Relaxed structures from a DFT study of HfCp(NMe2)3 adsorbed on α-cristobalite SiO2(101) with 4.9 Si-CH3 per nm²

They can include metastable forms and reference structures, such as a clean host or a free molecule. Learned potentials proposed many of the starting structures, and made any amorphous part.

A slab (C19H55HfN3O56Si32), relaxed in r2SCAN+rVV10 with the first 40 atoms held:
166
Lattice="12.8567 0 0 -2.0524 12.6918 0 0 0 33" pbc="T T F"
H 7.08 2.814 5
H 3.353 5.987 5
H -0.375 9.16 5
H 8.755 12.333 5
H 1.73 0.184 5.474
H 10.859 3.357 5.474
H 7.132 6.53 5.474
H 3.405 9.703 5.474
O 5.86 1.102 6.332
O 2.133 4.275 6.332
O 11.262 7.448 6.332
O 7.535 10.621 6.332
Si 6.589 2.542 6.355
Si 2.862 5.715 6.355
Si -0.866 8.888 6.355
Si 8.264 12.061 6.355
Si 2.254 0.294 6.843
O 9.267 0.518 6.773
Si 11.383 3.467 6.843
O 5.539 3.691 6.773
Si 7.656 6.64 6.843
O 1.812 6.864 6.773
Si 3.929 9.813 6.843
O 10.941 10.037 6.773
O 0 2.816 6.898
O 9.129 5.989 6.898
O 5.402 9.162 6.898
O 1.675 12.335 6.898
Si 5.232 0.017 7.345
O 2.383 1.84 7.29
Si 1.505 3.19 7.345
O 11.512 5.013 7.29
Si 10.634 6.363 7.345
O 7.785 8.186 7.29
Si 6.907 9.536 7.345
O 4.058 11.358 7.29
O 7.806 2.577 7.414
O 4.078 5.75 7.414
O 0.351 8.923 7.414
O 9.48 12.096 7.414
Si 9.103 1.719 7.844
Si 5.375 4.893 7.841
Si 1.649 8.066 7.84
Si 10.778 11.239 7.843
O 10.407 2.673 7.866
O 6.68 5.846 7.865
O 2.954 9.018 7.865
O -0.774 12.192 7.864
O 5.273 0.65 8.835
O 1.546 3.805 8.841
O 10.673 6.972 8.843
O 6.951 10.147 8.841
O 8.9 1.12 9.328
O 5.162 4.293 9.32
O 1.435 7.471 9.321
O 10.576 10.651 9.33
Si 4.729 0.369 10.328
Si 0.998 3.542 10.335
Si 10.133 6.718 10.34
Si 6.406 9.891 10.337
O 1.928 11.63 10.316
O 0.228 2.123 10.358
O 9.375 5.294 10.392
O 5.656 8.464 10.383
O -0.023 4.724 10.748
O 9.103 7.895 10.739
O 5.376 11.066 10.734
Si 9.528 1.272 10.807
O 3.69 1.524 10.77
O 7.267 3.763 10.836
Si 5.803 4.445 10.793
O 3.544 6.942 10.827
Si 2.084 7.63 10.789
Si -1.645 10.809 10.806
O 10.99 0.59 10.874
O -0.182 10.13 10.861
O 9.685 2.826 11.233
O 5.961 5.997 11.223
O 2.242 9.183 11.215
O -1.498 12.361 11.242
Si 1.325 10.52 11.335
O 5.934 0.395 11.409
Si 12.485 1.002 11.368
O 2.206 3.565 11.414
Si 8.754 4.153 11.363
O 11.345 6.76 11.412
Si 5.033 7.327 11.356
O 7.618 9.935 11.412
O 4.825 3.697 11.836
Si -0.188 5.916 11.84
O 1.107 6.891 11.838
Si 8.933 9.079 11.838
O 10.229 10.055 11.844
Si 5.199 12.238 11.847
O 8.545 0.53 11.852
Si 3.526 2.724 11.855
C 12.452 1.611 13.111
C 8.674 4.695 13.127
C 4.951 7.87 13.118
C 1.313 11.155 13.063
H 0.575 11.955 13.139
H 11.535 2.176 13.293
H 0.435 2.274 13.331
H 7.841 5.386 13.265
H 4.116 8.559 13.255
H 5.858 8.377 13.45
H 2.275 11.57 13.362
H 9.585 5.194 13.461
C 8.724 8.402 13.538
C 5.005 11.536 13.535
C 3.347 2.111 13.584
H 11.74 4.485 13.617
C -0.357 5.263 13.55
H 7.995 7.592 13.554
H 4.19 10.813 13.575
H 2.495 1.442 13.707
H 12.484 0.789 13.831
H 8.5 3.832 13.774
H 4.783 7.008 13.767
H 1.037 10.374 13.774
H 5.92 11.02 13.829
H 4.248 1.573 13.886
H 0.594 4.829 13.868
H 9.673 8.012 13.914
H -1.243 11.409 14.13
H 8.27 12.075 14.112
H 8.379 9.176 14.225
H 3.215 2.954 14.267
H -0.612 6.058 14.255
H 4.819 12.313 14.279
H 9.997 10.868 14.546
C 10.993 11.024 14.949
H 9.355 1.697 14.994
C 7.902 12.257 15.112
H -1.452 10.039 15.221
C 9.425 0.788 15.572
H 0.611 3.339 15.688
H 11.124 4.07 15.814
H 0.181 12.44 15.96
N -1.878 11.919 16.086
H 8.181 10.299 16.154
C 7.835 11.322 16.176
H 1.132 1.915 16.591
C 0.456 2.772 16.617
C -0.542 11.991 16.66
N 11.93 2.353 16.757
C 11.056 3.505 16.755
Hf 11.544 0.357 16.948
C 9.041 0.619 16.923
H 10.016 3.215 16.902
H -0.166 10.986 16.907
C 7.269 11.973 17.295
H 0.767 3.42 17.452
H 8.615 1.374 17.567
H 11.322 4.203 17.564
H -0.539 12.58 17.579
H 7.095 11.534 18.266
H 10.076 10.723 18.667
N 12.036 0.117 18.915
H 12.033 2.119 19.52
C 10.11 11.475 19.462
C 12.107 1.121 19.953
H -1.789 11.347 19.99
H 9.31 11.242 20.183
H 0.2 1.056 20.506
H 11.299 1.008 20.693

A slab (C19H55HfN3O56Si32), relaxed in r2SCAN+rVV10 with the first 40 atoms held:
166
Lattice="12.8567 0 0 -2.0524 12.6918 0 0 0 33" pbc="T T F"
H 7.08 2.814 5
H 3.353 5.987 5
H -0.375 9.16 5
H 8.755 12.333 5
H 1.73 0.184 5.474
H 10.859 3.357 5.474
H 7.132 6.53 5.474
H 3.405 9.703 5.474
O 5.86 1.102 6.332
O 2.133 4.275 6.332
O 11.262 7.448 6.332
O 7.535 10.621 6.332
Si 6.589 2.542 6.355
Si 2.862 5.715 6.355
Si -0.866 8.888 6.355
Si 8.264 12.061 6.355
Si 2.254 0.294 6.843
O 9.267 0.518 6.773
Si 11.383 3.467 6.843
O 5.539 3.691 6.773
Si 7.656 6.64 6.843
O 1.812 6.864 6.773
Si 3.929 9.813 6.843
O 10.941 10.037 6.773
O 0 2.816 6.898
O 9.129 5.989 6.898
O 5.402 9.162 6.898
O 1.675 12.335 6.898
Si 5.232 0.017 7.345
O 2.383 1.84 7.29
Si 1.505 3.19 7.345
O 11.512 5.013 7.29
Si 10.634 6.363 7.345
O 7.785 8.186 7.29
Si 6.907 9.536 7.345
O 4.058 11.358 7.29
O 7.806 2.577 7.414
O 4.078 5.75 7.414
O 0.351 8.923 7.414
O 9.48 12.096 7.414
Si 9.103 1.72 7.841
Si 5.376 4.892 7.845
Si 1.649 8.066 7.841
Si 10.778 11.239 7.841
O 10.408 2.672 7.865
O 6.68 5.847 7.865
O 2.954 9.018 7.865
O -0.773 12.191 7.865
O 5.278 0.628 8.842
O 1.54 3.821 8.834
O 10.676 6.977 8.842
O 6.946 10.144 8.843
O 8.886 1.125 9.323
O 5.181 4.298 9.332
O 1.435 7.468 9.321
O 10.566 10.647 9.323
Si 4.731 0.384 10.339
O 0.237 2.131 10.342
Si 0.994 3.557 10.329
Si 10.123 6.727 10.336
Si 6.405 9.9 10.342
O 9.342 5.315 10.368
O 5.642 8.479 10.403
O 1.921 11.652 10.388
O 3.704 1.565 10.726
O 9.11 7.918 10.737
O 5.384 11.087 10.734
O 10.991 0.603 10.831
Si 9.533 1.293 10.792
Si 5.798 4.454 10.817
O -0.039 4.723 10.755
O 3.535 6.944 10.843
Si 2.074 7.629 10.794
O -0.186 10.127 10.837
Si -1.645 10.816 10.793
O 7.261 3.772 10.9
O 9.694 2.849 11.208
O 5.953 6.009 11.244
O 2.235 9.183 11.216
O -1.489 12.371 11.214
Si 12.485 1.004 11.336
O 5.941 0.421 11.418
O 2.203 3.589 11.402
Si 8.765 4.176 11.37
O 11.326 6.748 11.421
Si 5.022 7.336 11.372
O 7.617 9.944 11.415
Si 1.305 10.51 11.361
O 8.552 0.563 11.849
Si 3.513 2.731 11.844
O 1.09 6.892 11.839
Si 8.941 9.101 11.839
O 10.233 10.081 11.845
Si 5.211 12.266 11.839
O 4.808 3.714 11.855
Si -0.203 5.911 11.853
C 12.408 1.6 13.079
C 8.783 4.747 13.128
C 4.937 7.879 13.134
C 1.233 11.044 13.125
H 11.565 2.286 13.179
H 9.623 5.415 13.325
H 4.125 8.597 13.261
H 0.404 11.739 13.271
H 0.45 2.132 13.391
H 7.868 5.295 13.365
H 2.432 1.323 13.525
C 3.272 2.018 13.519
H 5.859 8.35 13.48
C 8.771 8.428 13.542
H 2.144 11.543 13.457
C 5.041 11.584 13.54
C -0.366 5.275 13.575
H 8.023 7.636 13.59
H 4.269 10.817 13.597
H 11.686 4.548 13.681
H 12.246 0.765 13.765
H 4.163 1.474 13.835
H 8.855 3.908 13.825
H 4.726 7.023 13.781
H 1.062 10.179 13.77
H 0.567 4.795 13.88
H 9.726 8.005 13.862
H 5.986 11.139 13.859
H 6.869 2.412 14.009
H 4.785 12.376 14.245
H 3.087 2.794 14.265
H -0.56 6.099 14.266
H 8.495 9.208 14.255
H 5.72 4.756 14.548
H 8.597 1.346 14.813
C 6.294 2.639 14.896
H 10.311 1.699 15.028
C 5.673 3.875 15.172
C 9.388 1.424 15.556
H 9.535 6.433 15.627
H 7.183 7.156 15.689
H 9.554 0.421 15.981
C 5.986 1.748 15.956
H 6.329 0.729 16.058
C 4.993 3.758 16.405
N 9.07 2.388 16.586
H 10.043 5.042 16.592
C 9.373 5.904 16.577
N 7.991 5.491 16.724
C 7.107 6.634 16.655
H 6.065 6.338 16.795
C 5.179 2.438 16.887
H 4.428 4.534 16.902
H 11.099 2.816 17.027
Hf 7.433 3.549 16.994
H 9.676 6.587 17.385
H 7.346 7.372 17.436
C 10.179 2.475 17.526
H 4.792 2.04 17.812
H 10.399 1.494 17.974
H 9.955 3.17 18.337
H 7.238 1.367 18.972
N 7.373 3.466 19.034
H 7.519 5.506 19.474
C 7.196 2.189 19.693
C 7.366 4.554 19.985
H 6.232 2.123 20.224
H 7.987 2.009 20.438
H 6.418 4.612 20.542
H 8.166 4.438 20.733
